Simulation summary

## Ru (0001), bare, RuO4 adsorbed on a full inhibitor layer of thiophene (bound by thiophene → C4H4S*; 2.5 per nm²), 1.57 nm² surface unit cell
r2SCAN+rVV10 results
closest approach of the molecule's O to any surface Ru atom: 1.99 Å
z(Ru, precursor) − z(top heavy atom, undisturbed layer): 0.8 Å
Bader charge of the adsorbate: -1.18 e